- free-standing Hf0.5Zr0.5O2 slab (parent phase: polar orthorhombic Pca21, orientation: (111), cation layers: 8), spontaneous polarization along c, Hf and Zr on alternating atomic planes, 1 F⁻ per 45 Å² added at the positive surface with an equal number of O exchanged for F at the negative one: r2SCAN+rVV10 (remark: not checked against measurements; the k-mesh can miss a band edge) ionization energy (IE) of the surface toward which the polarization points 7.41 eV, ionization potential of the negatively polarized surface 6.69 eV, electron affinity χ of the positively poled surface 3.34 eV, electron affinity χ of the negatively poled surface 2.63 eV, computed energy band gap (counting any surface states) 4.07 eV
- free-standing (-101) slab of monoclinic (P21/c) HfO2 with 4 cation layers, bare surfaces: r2SCAN+rVV10 (remark: not checked against measurements; the film left that phase as it relaxed, and what it became depends on the search; the k-mesh can miss a band edge) average ionization potential of the two surfaces 6.74 eV, mean of the top- and bottom-surface EAs 2.02 eV, computed energy band gap (counting any surface states) 4.71 eV
- free-standing ZrO2 slab (parent phase: polar orthorhombic Pca21, orientation: (111), cation layers: 3), c as the polar axis, uptake of 4 H2O per surface plus transfer of 1 H⁺ from the positive to the negative surface, cell area 46 Å²: r2SCAN+rVV10 (remark: not checked against measurements; some molecules are loosely bound and turn easily; sensitive to the arrangement of H; the k-mesh can miss a band edge) ionization energy (IE) of the surface toward which the polarization points 6.26 eV, ionization potential of the negatively polarized surface 5.66 eV, electron affinity χ of the positively poled surface 1.53 eV, electron affinity χ of the negatively poled surface 0.94 eV, computed energy band gap (counting any surface states) 4.72 eV
- a free-standing (001) film of 7 cation layers cut from α-PbO2-type (Pbcn) TiO2, indexed on a 4.5 × 5.5 × 4.9 Å cell, bare: r2SCAN+rVV10 (remark: the same calculation in HSE06 missed its lab check; the k-mesh can miss a band edge) E_vac − E_VBM(bulk) averaged over both surfaces 7.42 eV
- substrate-free alpha-Ga2O3 film (R-3c corundum) with (01-12) orientation and 8 layers of cations, 5.0 x 5.0 x 13.4 Å reference cell for hkl, uncovered surfaces: one-shot HSE06 on r2SCAN+rVV10 orbitals and geometries (remark: not checked against measurements; the k-mesh can miss a band edge) average ionization potential of the two surfaces 7.79 eV, mean of the top- and bottom-surface EAs 3.74 eV, computed energy band gap (counting any surface states) 4.06 eV
- free-standing Hf0.5Zr0.5O2 slab (parent phase: polar orthorhombic Pca21, orientation: (100), cation layers: 6), polar axis c, Hf and Zr in alternate planes, 1×2 cell, bare, doped with 1 Ti for Hf per 51 Å² cell, dopants in the middle layers: r2SCAN+rVV10 (remark: not checked against measurements; the doped film is only metastable; the k-mesh can miss a band edge) ionisation energy (face with the higher vacuum level before doping) 7.59 eV, ionisation energy (face with the lower vacuum level before doping) 7.41 eV, electron affinity (face with the higher vacuum level before doping) 4.41 eV, electron affinity (face with the lower vacuum level before doping) 4.23 eV, computed energy band gap (counting any surface states) 3.18 eV
- free-standing HfO2 slab (parent phase: polar orthorhombic Pca21, orientation: (100), cation layers: 6), polar axis c, 1×2 cell, bare, doped with 1 Si for Hf per 51 Å² cell, dopants in the middle layers: r2SCAN+rVV10 (remark: not checked against measurements; includes the doped film's leaving its phase; the k-mesh can miss a band edge) surface ionization potential on the side where the vacuum level lies higher 7.65 eV, ionisation potential referenced to the lower of the two faces' vacuum levels 7.56 eV, χ (face with higher E_vac) 3.41 eV, EEA on the low-vacuum-level side of the slab 3.33 eV, computed energy band gap (counting any surface states) 4.24 eV
- theta-Al2O3 (100) slab model (space group C2/m, 6 cation layers, no substrate), 11.8 x 2.9 x 5.6 Å reference cell for hkl, uncovered surfaces: one-shot HSE06 on r2SCAN+rVV10 orbitals and geometries (remark: this method missed its lab check; the k-mesh can miss a band edge) E_vac − E_VBM(bulk) averaged over both surfaces 7.88 eV